| compound | space group | system | functional | remark | result |
|---|---|---|---|---|---|
| chromium tetraboride (CrB4) | Immm | r2SCAN-relaxed structure, a < b < c | r2SCAN + Boltzmann transport with a constant mean free path | this method missed its lab check; the lattice has imaginary phonons at 295 K in one or more functionals; the bands' parts of the mean Hall coefficient nearly cancel, so unequal scattering could change even its sign; so anisotropic that a polycrystal's value can lie far from the mean | single-band carrier concentration at 295 K from the absolute value of the mean RH 1.03 ×10²² cm⁻³; Hall mobility per nanometre of carrier mean free path (T = 295 K) 1.61 cm²/Vs |
| am-InGaZnO4 | - | metal with a share of the trapped electrons at interstitial H (charge -1; with two electrons trapped on metals) | LAK on r2SCAN geometries | such values missed their lab check; a learned potential made the glass; some sites may ionize in a larger cell; some sites aren't minima in HSE06; most sites include a lasting rearrangement of the glass; most sites are probably less stable than at charge +1 | magnitude of the ⁶⁷Zn quadrupole coupling constant C_Q, averaged over 23 sites where the metal is Zn 23.6 MHz; smallest absolute ⁶⁷Zn NQCC (C_Q) of 23 sites with Zn in that position 13.1 MHz; largest absolute ⁶⁷Zn NQCC (C_Q) of 23 sites with Zn in that position 48.3 MHz; 1σ dispersion in the magnitude of C_Q (e²qQ/h) for ⁶⁷Zn over 23 zinc sites 8.8 MHz; size of the quadrupole coupling C_Q of ⁶⁷Zn (mean over the 19 sites where it's bonded to 3 O) 23.7 MHz; size of the quadrupole coupling C_Q of ⁶⁷Zn (mean over the 3 sites where it's bonded to 4 O) 16.6 MHz |
| pristine ruthenium (0001) substrate | - | C atom (bonded to 3 F and C; C-F 1.35 Å, C-C 1.52 Å) of intact adsorbed hexafluoroacetylacetone (enol), surface concentration Γ = 0.99 nm⁻² | PBEsol ΔSCF on r2SCAN+rVV10 geometries | not checked against measurements | core-level C 1s binding-energy shift (relative to C bonded to 3 F and C in gaseous Hhfac, 1.32, 1.34, 1.35 and 1.54 Å from its heavy neighbours, after adding the adsorbate-free surface's work function) -2.48 eV |
| β-Si3N4 | P63/m | Si on N's site, charge -1, on the N site with 3 Si at 1.73 to 1.74 Å, atom: N with 3 Si at 1.69 to 1.77 Å, 2.8 Å from the defect | r2SCAN | - | net Bader charge on N in the ground state -2.31 e; shift in the QTAIM atomic charge of N from its value in the defect-free crystal 0.00 e |
| SiGe (F-43m) with a substitutional nitrogen concentration of 1.5×10²¹ cm⁻³ (6.25% of the germanium sublattice) | - | non-SOC calculation, atomically ordered alloy, regular array of charge-neutral dopants, local symmetry 3m, undoped lattice constants from r2SCAN | LAK on r2SCAN geometries | not checked against measurements; another form is close in energy, and other methods may prefer it | EV(doped) − EV(undoped) with the host cores aligned -0.081 eV; spectral weight retained by the valence band edge 80 %; N-projected weight of the valence-band edge 2.9 %; valence-band-edge spin splitting ΔEv (minority − majority) -0.033 eV; shift of the conduction band minimum on doping, referenced to the host atomic cores -0.088 eV; unfolded spectral weight of the conduction band minimum 51 % |
| amorphous Al2O3 with 7.2 OH per 100 Å² of surface | - | bis(ethylcyclopentadienyl)ruthenium adsorbed on a full inhibitor layer of ethanol (bound by EtOH + OH* → C2H5O* + H2O; 5.4 per nm²), less one molecule per cell,, cell footprint 1.11 nm², gas pressure set to 10 Pa | transition-state theory on HSE06-D3(BJ)//r2SCAN+rVV10 | not checked against measurements; one patch of a glass that a learned potential made; the slab has a lower form; with estimated vibrations | log10(equilibrium coverage) of the molecularly adsorbed species at 250 °C, as a fraction of sites and with reactions neglected -6.5 |
| wurtzite AlN in which Be replaces 6.25% of the cations and 2.08% of the N sites are left vacant for charge compensation | - | fully relaxed Al45Be3N47 supercell, one special quasi-random structure | HSE06 | not checked against measurements | lattice constant a 3.101 angstrom; unit-cell edge c 4.946 angstrom |
| bare MgO(100) | - | ligand transfer O* + SOCl2 → O-SOCl* + Cl*, which hands Cl to a top Mg atom (originally bonded to 5 O), 1.41 nm² cell | RPBE//r2SCAN+rVV10 | not checked against measurements | adsorption energy of the reactant in the initial state, negative when bound -0.71 eV; reaction energy from the separated reactants to the product, at the best site found -0.36 eV |
| In-site-doped In2O3 (Ia-3) with [Si]/([Si] + [In]) = 3.12% (9.5×10²⁰ cm⁻³) | - | neutral dopants periodically arranged on sites of symmetry -3 with 6-fold oxygen coordination, undoped lattice constants from r2SCAN, SOC omitted | LAK on r2SCAN geometries | not checked against measurements; another form is close in energy, and other methods may prefer it | EV(doped) − EV(undoped) with the host cores aligned 0.011 eV; spectral weight retained by the valence band edge 88 %; Si-projected weight of the valence-band edge 0.0 %; shift of the conduction band minimum on doping, referenced to the host atomic cores -0.075 eV; unfolded spectral weight of the conduction band minimum 98 %; fraction of the conduction band edge state on silicon 1.1 % |
| gaseous Hf(NH2)2(NMe2)2 | - | - | PBE0-D3(BJ) | - | permanent dipole moment 0.27 D; E(HOMO) -5.97 eV; calculated energy difference between the LUMO and the HOMO 5.61 eV; ZPE 555.1 kJ/mol; absolute entropy at 298 K (standard state) 526 J/(mol K); wavenumber of the strongest IR-active mode in the harmonic approximation 2965 cm-1 |
| strontium-doped Hf0.5Zr0.5O2 in the polar Pca2_1 phase, Sr on 3.12% of cation sites with compensating V_O on 1.56% of O sites | - | (001)-oriented film, ε = -1% (biaxial), one Zr16Hf15SrO63 special quasirandom structure, monodomain, x1 along the long cell axis, x3 along P referenced to fluorite | LDA | not checked against measurements | second-order elastic constant C44 89 GPa; second-order elastic constant C55 93 GPa; second-order elastic constant C66 129 GPa |
| HCOOH adsorbed on Rh(111) with a precoverage of 4.0 CH3C nm⁻² | - | 1.01 nm² of surface per periodic cell | rev-vdW-DF2 | this method missed its lab check on clean surfaces | adsorption energy E_ads (negative = bound) -0.74 eV |